First-principles data

## GaIn₂BiO₆ in R3, No. 146
PBE results
C33: 170.9 GPa
C44: 47.34 GPa

## CdAlS2F in P4/mmm
LDA results
C33: 256.4 GPa
C44: 30.18 GPa

## InY₂N₃ in P3̄m1, No. 164, on the lattice of Sc2InN3
r2SCAN results
C33: 498.1 GPa
C44: 172.2 GPa
Hill-averaged Poisson ratio: 0.295
longitudinal acoustic velocity (polycrystalline average): 8.362 km/s
aggregate shear-wave velocity VS: 4.505 km/s
elastic-constant Debye temperature TD: 657.8 K

## ordered Cd₀.₅Zn₀.₅S₀.₅Se₀.₅ in R3m, No. 160
PBE results
C33: 99.40 GPa
C44: 18.60 GPa

## ReWO₆ in P4/mmm, No. 123
PBE results
C33: 616.8 GPa
C44: 67.99 GPa

## WVO₄ in I4̄m2, No. 119
PBEsol results
C33: 301.6 GPa
C44: 61.03 GPa
Hill-averaged Poisson ratio: 0.255
longitudinal acoustic velocity (polycrystalline average): 6.811 km/s
aggregate shear-wave velocity VS: 3.908 km/s
elastic-constant Debye temperature TD: 596.3 K

## Sc2GaAlN4 in P4/mmm
vdW-DF-cx results
C33: 359.1 GPa
C44: 167.9 GPa
Hill-averaged Poisson ratio: 0.196
longitudinal acoustic velocity (polycrystalline average): 9.266 km/s
aggregate shear-wave velocity VS: 5.699 km/s
elastic-constant Debye temperature TD: 859.1 K

## RbPF₆ in R3̄, No. 148
PBEsol results
C33: 34.37 GPa
C44: 5.05 GPa
Hill-averaged Poisson ratio: 0.279
longitudinal acoustic velocity (polycrystalline average): 2.614 km/s
aggregate shear-wave velocity VS: 1.447 km/s
elastic-constant Debye temperature TD: 195.4 K